Calculations on β-NaGaO2 (010) (3.6 Å film) with BEEF-vdW yield an E_vac − E_CBM of 3.5 eV.
Calculations on a niobium atom occupying a tantalum lattice site in Mo3 Ta3 W2 in R-3m, No. 166 (1 in 12) with PET-MAD-S 1.6 (machine-learned potential) yield a substitution energy of 0.2 eV.
With OFR2, we obtain for a neutral gallium-on-iridium antisite defect in Ga1 Ir2 Ni1 Zn2 Zr3 in Cm, No. 8 (27-atom cell) an electronic density of states near the Fermi level (within about 0.4 eV) of 0.570 states/eV per atom.
Calculations on ordered Mg0.4Cd0.6S0.8Se0.2 (11-20) in R3m, No. 160 (6.2 Å film) with DFT-LDA (remark: doubtful: it includes the strain energy of another functional's geometry) yield a surface formation energy of 0.7 J/m2.
With PET-OMat-S (machine-learned potential), we obtain for Au1 Fe1 Pd2 in P4/mmm, No. 123 an E_form of -0.1 eV atom⁻¹.
With r²SCAN, we obtain for a neutral H interstitial in NiB in C2/c (32-atom cell) a maximum host-atom displacement Δr_max of 0.059 Å.
With r²SCAN, we obtain for the (010) surface of Sn6SSe5 in C2/m (6.3 Å film) a mean nearest-neighbour distance of 2.862 Å, a separation of the film's two opposite outermost atomic planes of 3.939 Å and a shortest interatomic distance of 2.813 Å.
Calculations on the (100) surface of Zr2TiN in Immm (6.6 Å film) with HSE (remark: doubtful: it includes the strain energy of another functional's geometry) yield a surface formation energy of 2.4 J/m2.
Calculations on Ga substituting for Si in BaSi2 in P4332 (6.25% Ga) with r²SCAN (remark: doubtful) yield an average distance from the dopant site to its 3 nearest neighbors of 2.516 Å.
With r2SCAN+rVV10, we obtain for a neutral vanadium vacancy (6-fold site) in Ti2 V11 in R-3m, No. 166 (52-atom cell, V-rich) an E_form of 0.8 eV.
Calculations on Ru substituting for Zn in orthorhombic ZnSiN2 in Pna21 (12.5% Ru) with HSE yield a calculated widest band gap in the vicinity of the Fermi level of 2.332 eV, a calculated occupied-unoccupied gap of 2.332 eV, a total magnetization of the cell of 2 Bohr magnetons and a largest single-site spin moment (m_max) of 1.260 Bohr magnetons.
Calculations on Fe1 Ge1 Rh2 in I4/mmm, No. 139 with HSE yield an electronic density of states near the Fermi level (within about 0.2 eV) of 0.195 states/eV per atom, a spin polarization near the Fermi level of 0.77 % and a largest single-site spin moment (m_max) of 3.553 Bohr magnetons.
With PET-OMAD-S (machine-learned potential), we obtain for the (001) surface of La2Au in Pnma (18.8 Å film) a surface formation energy of 0.8 J/m2.
Calculations on a sheet of NaAlP2Se6 with HSE yield an a-axis length of 6.449 Å and a z_max − z_min of the atomic positions of 3.426 Å.
Calculations on the (010) surface of LaGa3 in C2/m (10.6 Å film) with GGA-PBEsol yield an E_vac − EF of 3.8 eV.
With GGA-PBEsol, we obtain for Ce2 Cu2 Mg1 in P4/mbm, No. 127 an electronic density of states near the Fermi level (within about 0.2 eV) of 2.282 states/eV per atom, a spin polarization near the Fermi level of 22.72 % and a largest single-site spin moment (m_max) of 0.264 Bohr magnetons.
Calculations on C1 Cu1 K1 Si1 in P4mm, No. 99 with r²SCAN yield a volume per atom of 28 Å³ per atom.
With HSE, we obtain for a tungsten atom occupying a tantalum lattice site in Bi1 Li2 O6 Ta1 in R3, No. 146 (1 in 4) a calculated widest band gap in the vicinity of the Fermi level of 2.357 eV and a calculated occupied-unoccupied gap of 0.000 eV.
With HSE, we obtain for the (010) surface of BaAu2GeTe4 in I222 (15.9 Å film) a mean nearest-neighbour distance of 2.724 Å, a separation of the film's two opposite outermost atomic planes of 16.02 Å and a shortest interatomic distance of 2.598 Å.
Calculations on a sheet of MoSTe in Pmmn (1 layer) with HSE06+D3 yield a mean nearest-neighbour distance of 2.484 Å, a z_max − z_min of the atomic positions of 3.685 Å, an a-axis length of 3.312 Å and a b lattice parameter of 5.690 Å.
Calculations on a neutral indium self-interstitial in Ca1 Cl6 In2 Pb1 in R3, No. 146 (30-atom cell) with r²SCAN yield a total magnetization of the cell of 0.997 Bohr magnetons and a largest single-site spin moment (m_max) of 0.184 Bohr magnetons.
With GGA-PBEsol, we obtain for YMnFeSi2 in I-4m2 a lowest ω_opt(Γ) (< 0 if imaginary) of 169.7 1/cm.
Calculations on Gd1 Lu1 O3 (001) in Pnma, No. 62 (5.6 Å film) with GGA-PBEsol yield a magnetization M of 1.4 μ_B/atom.
With DFT-LDA, we obtain for a nanosheet of P in P-3m1, No. 164 (1 layer) a valence band maximum below the vacuum level of 6.3 eV.
Calculations on a neutral vanadium-on-tungsten antisite defect in V4 W1 Zr1 in F-43m, No. 216 (24-atom cell, from the pure elements) with PET-OMAD-S (machine-learned potential) yield an E_form of 0.6 eV.
Calculations on Mn substituting for B in Mg3BN3 in P63/mmc (1 in 6) with GGA-PBEsol yield a total magnetization of the cell of 2 Bohr magnetons and a largest single-site spin moment (m_max) of 1.585 Bohr magnetons.
With GGA-PBEsol, we obtain for Sc2RuPd in P4/mmm a volume per atom of 17 Å³ per atom.
Calculations on a neutral indium vacancy (next to 4 P) in In5 N2 P2 Sb1 in I-4m2, No. 119 (30-atom cell) with r²SCAN yield an average outward displacement of the defect's nearest neighbors of -0.332 Å and a maximum host-atom displacement Δr_max of 0.347 Å.
With HSE, we obtain for a titanium atom occupying an antimony lattice site (next to 6 Te) in Ge1 S1 Sb4 Te6 in P-3m1, No. 164 (1 in 16) (remark: doubtful) a calculated widest band gap in the vicinity of the Fermi level of 0.451 eV and a calculated occupied-unoccupied gap of 0.451 eV.
With HSE, we obtain for the (11-20) surface of MgPbF6 in R-3 (5.3 Å film) a surface formation energy of 0.6 J/m2.
With r2SCAN+SOC, we obtain for In1 Rh3 in I4/mmm, No. 139 a volume per atom of 15 Å³ per atom.
With GGA-PBEsol, we obtain for a neutral Sn vacancy (site 2 of 2) in USn3 in P4/mmm (32-atom cell, U-rich) an E_form of 1.2 eV.